Formula  Symmetry  Case  Method  Remark  Result
Ba4Au3  C2/m  -  MS-PBEl  doubtful: it includes the strain energy of another functional's geometry  formation enthalpy -0.61 eV per atom
VNi3  Pmmn  (001) surface, t_film = 8.7 Å  GGA-PBEsol  -  surface formation energy 2.63 J m-2
vanadium diboride  -  (10-11)-oriented slab, approximately 8 Å thick, with Hf on the outermost V sites  GGA-PBEsol  -  electron work function 3.80 eV
SrCu2O3  Cmmm  Lu substituting for Sr, 1 in 6  GGA-PBEsol  -  N(E) within ~0.4 eV of E_F 0.316 states/eV per atom